Computed values

| Crystal | Symmetry | Case | Theory | Remark | Result |
|---|---|---|---|---|---|
| TaPd3 | No. 59 | - | r²SCAN | - | net moment 0.00 μB/atom |
| K2Os2O9 | No. 2 | - | r²SCAN | - | net moment 0.00 μB/atom |
| orthorhombic antiperovskite Ca3SiO (001) | No. 62 | - | r²SCAN | - | ionization energy 1.93 eV |
| SrMnSi | No. 129 | - | HSE06 | - | calculated band gap 0.16 eV |
| MoPd2 | No. 10 | - | r²SCAN | - | energy of formation -0.02 eV/atom |
| K2LiGdH6 | No. 225 | - | r²SCAN | - | density 2.59 g/cm³; cohesive energy 2.45 eV/atom |
| TiCoP | No. 62 | - | r²SCAN | - | energy of formation -1.13 eV/atom |
| Ir3Te6S2 | No. 148 | - | r²SCAN | the magnetic order is undecided | net moment 0.08 μB/atom |
| CuAlI4 | No. 82 | substitutional Zn on the Al site | r2SCAN, against HSE06's band edges | - | defect's acceptor level, above the valence-band top 1.13 eV; defect's deepest level, from the nearer band edge 1.13 eV |
| Fe21Ge4BAs3 | No. 164 | - | r²SCAN | - | volume 12.4 Å³/atom |
| CdP2O6N2H6 | No. 147 | scheme: MBD-FI, parts: layers | HSE06+TS (on r2SCAN+D4's structures) | - | exfoliation energy in HSE06+TS 118.9 meV/Å² |
| TeF6 | R-3 | - | HSE06 | - | calculated least direct gap 6.92 eV |